First-principles data

PBEsol predicts that the band of the Si-O stretch of O bonded to B and Si (mixed with the B-O stretch of OH bonded to B and Hf; one mode per cell) at the reacting site after the step B-O-H* + HfCl4 → B-O-HfCl3* + HCl (earlier: BCl3 binds at O-H and loses Cl as HCl, then H2O replaces the grafted group's Cl with OH, releasing HCl (twice)) on hydroxylated α-cristobalite SiO$_{2}$(101) (single silanols, 4.9 OH/nm²) (1.6 nm² per periodic cell) (remark: the product may have lower forms) has a mean length of the stretching bonds of 1.627 Å.